Calculated properties

Compound	Space group	Method	Energy of mixing from NaLiV2S4 and NaLiV2Se4 in the P-3m1 structure [meV/atom]
Na2Li2V4SeS7	Cm, no. 8	MACE-MPA-0 (machine-learned potential)	5.625